Calculated properties

Crystal	Symmetry	Theory	Result
Mg$_{3}$HgZn$_{4}$S$_{8}$ (magnesium mercury zinc sulfide)	R3m, No. 160	PBEsol	volume 21 Å3/atom
GeSi$_{7}$Ti$_{2}$V$_{2}$	C2, No. 5	LDA	density of states N(E) averaged over approximately E$_{F}$ ± 0.4 eV 0.379 states/eV per atom